First-principles data

* orthorhombic rubidium radium bromide RbRaBr3 (Pnma, #62): r²SCAN D_calc 4.52 g/cm³, decomposition energy (negative if stable) 23 meV per atom, atomization energy per atom 3.52 eV per atom
* orthorhombic manganese molybdenum chloride MnMoCl5 (C222_1, #20): r²SCAN+U+rVV10 D_calc 3.13 g/cm³, decomposition energy (negative if stable) 92 meV per atom
* trigonal Mn2Ca2AsCl5 (P-3m1, #164): r²SCAN+U+rVV10 D_calc 2.79 g/cm³, decomposition energy (negative if stable) 72 meV per atom
* CsNi2S2 (I4/mmm): r²SCAN D_calc 5.04 g/cm³, decomposition energy (negative if stable) 79 meV per atom, atomization energy per atom 3.91 eV per atom, density of states at the Fermi level 0.72 per eV per atom
* alpha-MnSO4: r²SCAN+U D_calc 3.61 g/cm³ [measured: density = 3.46 g/cm³ (α, X-ray density, from lattice constants)]
* tetragonal Sc2Pt2Pb intermetallic (P4/mbm, #127): r²SCAN D_calc 11.69 g/cm³, decomposition energy (negative if stable) -21 meV per atom, atomization energy per atom 5.51 eV per atom, density of states at the Fermi level 0.45 per eV per atom
* tetragonal magnesium hafnium nitride MgHfN2 (I4_1/amd, #141): r²SCAN D_calc 8.59 g/cm³, atomization energy per atom 6.09 eV per atom
* monoclinic Si2H6ClF (P2_1, #4): r²SCAN+D4 D_calc 1.29 g/cm³, decomposition energy (negative if stable) 23 meV per atom